Crystal; Space group; Case; Method; Remark; Result
Bi2Sb2Se3Te3; C2/m; neutral Te monovacancy (6-fold site), 30-atom cell, chemical potentials of the pure elements; r2SCAN+rVV10; doubtful: it includes the strain energy of another functional's geometry; defect formation enthalpy ΔHf 2.2 eV
Zr2PS2; R-3m; -; rVV10; -; softest optical mode frequency at q = 0 (negative if unstable) 92.18 1/cm